Computed values

Within LDA, CaYIr$_2$Rh$_2$ [Imm2] (remark: doubtful: it includes the strain energy of another functional's geometry) is found to have a formation energy of -0.6 eV/atom. InGa$_5$NPBi$_4$ [Pmm2] was studied in r2SCAN, where its formation energy equals 0.0 eV/atom. Within BLYP+D3, Zn$_5$S$_2$Se$_3$ [R3m] is found to have a formation energy of -0.9 eV/atom. Within WC, Au2ZnSnS3Te [Cm] is found to have a formation energy of -0.2 eV/atom. Within r2SCAN, HfPdGe [P6$_3$mc] is found to have a formation energy of -0.8 eV/atom. Within SevenNet-l3i5 (machine-learned potential), La$_2$Rh$_4$FeNiB$_2$ [I4/mmm] is found to have a formation energy of -0.5 eV/atom. Within r2SCAN, Na$_2$Pb$_2$Se$_3$ [C2/m] is found to have a formation energy of -0.9 eV/atom. Within r2SCAN, LaPdGa$_2$Si [I4mm] is found to have a formation energy of -0.8 eV/atom. In$_2$Ga$_2$AlSb$_5$ [I$\bar{4}$m2] was studied in rev-vdW-DF2, where its formation energy equals -0.1 eV/atom. Within AM05, GaScAl2N4 [Cm] (remark: doubtful: it includes the strain energy of another functional's geometry) is found to have a formation energy of -1.3 eV/atom. V$_4$GaSnC$_2$ [P$\bar{6}$m2] was studied in RPA@r2SCAN, where its formation energy equals -0.5 eV/atom. Within PBEsol, SrCl$_2$ [Pnma] is found to have a formation energy of -2.6 eV/atom. Measurements on SrCl2 (alpha, Fm-3m) find a formation enthalpy of -828.85 kJ/mol (single crystal, 298.15 K, solution calorimetry). NiPtPd$_8$Bi$_2$ [C2/m] was studied in r2SCAN, where its formation energy equals -0.1 eV/atom. Within PBEsol, LaCuS$_2$ [P$\bar{4}$2$_1$m] is found to have a formation energy of -1.4 eV/atom. Within HSE06, SrZn$_2$O$_3$ [Immm] (remark: doubtful: it includes the strain energy of another functional's geometry) is found to have a formation energy of -1.9 eV/atom. Within PET-MAD-S 1.6 (machine-learned potential), AuCuF6 [R-3] is found to have a formation energy of -1.3 eV/atom.